Simulation summary

the gas-phase dissociative ionization e⁻ + TaCl5(SMe2) → TaCl5 + Me2S⁺ + 2 e⁻ was studied in PBE0-D3(BJ)//ωB97X-D3(BJ) (remark: not checked against measurements), where its thermodynamic energy threshold E_thr at 0 K equals 9.42 eV.
the reaction cyclo[CH2CH2CH2CH2CH]* → cyclo[CH2CH2CH2CHCH]* + H* on Si-terminated MnP-type RhSi(011) (axes b < a < c) was studied in harmonic transition-state theory on r2SCAN+rVV10//rev-vdW-DF2 (remark: the same calculation in rev-vdW-DF2 missed its lab check on barriers), where its decadic logarithm of the forward rate coefficient in s⁻¹ at 200 °C equals 1.1, its decadic logarithm of the forward rate coefficient in s⁻¹ at 300 °C equals 3.2, its decadic logarithm of the forward rate coefficient in s⁻¹ at 400 °C equals 4.7 and its log10(k_rev/s⁻¹) at 300 °C, per site at unit coverages equals 7.8.
gaseous SiOBr⁺ (singlet, cation of: bromooxosilicon) was studied in ωB97X-D3(BJ), where its zero-point vibrational energy equals 0.139 eV.
An O atom (bonded to 2 Ga and 1 Zn; 2.87 Å from the defect) at an O vacancy holding one H (charge +1; as H on metal; the missing O was bonded to 2 Ga and 1 Zn; nearest metals Ga at 1.8 Å, Ga at 2.1 Å, Ga at 3.2 Å, Zn at 3.4 Å and Zn at 3.4 Å) in amorphous phase of In-Ga-Zn-O with 1:1:2 cation stoichiometry was studied in HSE06 on r2SCAN geometries (remark: such values missed their lab check; a learned potential made the glass; includes a lasting rearrangement of the glass), where its NQCC C_Q for ¹⁷O equals -4.74 MHz.
Within r2SCAN, the NiAl(110)/O-terminated α-quartz SiO2(0001) coincidence interface with Si substituted on Ni sites (solute on an Ni site, 1.3 Å from the interface, 1.74 nm²/solute, 15:8 matched surface cells, rotated 30°, SiO2 strained by 2.9%/0.8%) (remark: not checked against measurements; an idealized interface, with no sites tried inside the SiO2; the partner has distorted) is found to have an E_seg relative to a substitutional site in bulk NiAl (negative if bound) of -2.83 eV.
An O atom (bonded to 2 In and 1 Ga; 3.76 Å from the defect) at an O vacancy (charge 0; the missing O was bonded to 1 In, 1 Ga and 1 Zn; nearest metals Ga at 1.5 Å, In at 1.7 Å, Zn at 2.3 Å, In at 3.2 Å and Zn at 3.4 Å) in amorphous phase of In-Ga-Zn-O with 4:2:3 cation stoichiometry was studied in LAK on r2SCAN geometries (remark: such values missed their lab check; a learned potential made the glass), where its NQCC C_Q for ¹⁷O equals 3.76 MHz.
Randomly distributed N interstitials in elemental rhodium (Rh) (space group #225) (12.0 for every 100 atomic sites of the perfect crystal) was studied in PBEsol, where its minimum N–N nearest-neighbor distance equals 2.71 angstrom, its smallest separation between any nitrogen atom and its nearest rhodium neighbour equals 1.87 angstrom and its minimum Rh–Rh nearest-neighbor distance equals 2.53 angstrom.
Within r2SCAN + T-matrix and Boltzmann transport, substitutional B in germanium (Ge) (defects of charge -1 at 1×10²⁰ cm⁻³, 300 K, single-mode relaxation time approximation, no scattering by free electrons or holes) (remark: this method missed its lab check on dopants that give free carriers) is found to have a phonon frequency f_50 at 50% of the accumulated κ_ph of 1.3 THz and a MFP below which phonons contribute 50% of the lattice thermal conductivity of 570 nm.
Within r2SCAN+rVV10, Pca2₁ ZrO2 with 6.25% Si on the cation sites ((111) layer under equibiaxial strain of -1%, one Zr30Si2O64 special quasi-random cell, domain-wall-free switching through Pbcm with oxygen displaced across the cation layers) (remark: this method missed its lab check; real films switch at far lower fields) is found to have a theoretical intrinsic coercivity from the steepest slope of the polarization-reversal path, forward of 29.0 MV/cm and an intrinsic switching field from the maximum slope of the energy path, backward of 17.3 MV/cm.
Within PBE0-D3(BJ)//ωB97X-D3(BJ), the gas-phase dissociative electron attachment e⁻ + pyrazine → C4H3N2 (SMILES [c]1cnccn1) + H⁻ (remark: not checked against measurements) is found to have a thermodynamic energy threshold E_thr at 0 K of 3.86 eV.
Within rev-vdW-DF2, the CHCHCHCC* + O* → CCHCHCC* + OH* step on the (10-11) surface of Ru (remark: not checked against measurements) is found to have a reaction energy E_rxn, non-interacting separate adsorbates of 0.31 eV.
Cr incorporated on the Hf sublattice in baddeleyite-type hafnium(IV) oxide (charge -1, spin 3/2, about C1 symmetry, nucleus: O with 1 Cr at 2.09 Å and 3 Hf at 2.13 to 2.24 Å, 2.09 Å from the atom with the most spin) was studied in r2SCAN on HSE06 geometries, where its ¹⁷O NQCC equals -1.81 MHz and its local spin population from Voronoi analysis equals 0.011 electrons.
Within HSE06 (partly with r2SCAN force constants) + T-matrix and Boltzmann transport, H incorporated on the O sublattice in bromellite (beryllium monoxide) (defect charge -1, off-center H resembling an interstitial next to a vacancy, scattering by free carriers excluded, 1e20 defects per cm³) (remark: the same calculation in r2SCAN missed its lab check on dopants that give free carriers; the defect's scattering is probably a little low) is found to have an in-plane (⊥ c) lattice thermal conductivity at 300 K of 165 W m⁻¹ K⁻¹ and a lattice thermal conductivity along the c axis at 300 K of 172 W m⁻¹ K⁻¹.
the tetragonal polymorph of ZrO2 (P42/nmc) with 12.5% of its cation sites taken by Gd and 12.5% by Nb (fully relaxed, single Zr24Gd4Nb4O64 SQS) was studied in HSE06 on r2SCAN+rVV10 geometries (remark: the same calculation in r2SCAN+rVV10 missed its lab check), where its relative energy with respect to the ferroelectric Pca2_1 phase equals -30.5 meV per formula unit.
the reaction CHC* → CH* + C* on Mo(110) precovered with 6.2 O per nm² (1.12 nm² cell) was studied in RPBE//rev-vdW-DF2 (remark: not checked against measurements; the layer rearranges into a higher form than its reference, and a lower one may exist), where its reaction energy E_rxn, non-interacting separate adsorbates equals -0.20 eV.
An O atom (bonded to 2 In and 2 Zn at 2.06 to 2.16 Å) in amorphous phase of In-Ga-Zn-O with 2:1:1 cation stoichiometry (pristine structure from quench run 2) was studied in r2SCAN (remark: such values missed their lab check; a learned potential made the glass), where its NQCC C_Q for ¹⁷O equals -2.29 MHz and its quadrupole asymmetry parameter η equals 0.74.